Q: What does r2SCAN, from the Fermi surface give for Ba8Nb7O24 (P-3m1)?
A: The mean intraband plasma frequency is 2.01 eV.

Q: What does r2SCAN, from the Fermi surface give for rock-salt zinc selenide?
A: The mean intraband plasma frequency is 2.40 eV.

Task: estimate the r2SCAN, from the Fermi surface result for BaAgGa (P213).
Answer: mean intraband plasma frequency 1.59 eV

Task: estimate the r2SCAN, from the Fermi surface result for distorted 1T-niobium ditelluride.
Answer: mean intraband plasma frequency 2.16 eV

Q: What does r2SCAN+rVV10, from the Fermi surface give for Zr2RhCu (P21/m)?
A: The mean intraband plasma frequency is 2.98 eV.

Q: What does r2SCAN, from the Fermi surface give for Y2Ni3Rh (R-3m)?
A: The mean intraband plasma frequency is 3.70 eV.

Q: What does r2SCAN+rVV10, from the Fermi surface give for SnSbSe3 (R3m)?
A: The mean intraband plasma frequency is 3.05 eV.

Task: estimate the r2SCAN, from the Fermi surface result for LiCu6 (R-3).
Answer: mean intraband plasma frequency 7.50 eV